First-principles data

Formula  System  Functional  Remark  Thermodynamic charge-state transition energy (+3/-1) from the valence band top of In0.5Ga0.5As [eV]
In vacancy near the Al2O3/cation-terminated In0.5Ga0.5As(001) interface  3.3 Å into the In0.5Ga0.5As from interface 2, the lower cation-terminated (001) face of In0.5Ga0.5As against Al2O3, at a site bonded to 4 As  HISS  one site in one model; the defect moves or rebonds away from this site; includes a wider rearrangement of the stack; not converged with the cell's size; the same calculation in HSE06 missed its lab check  0.32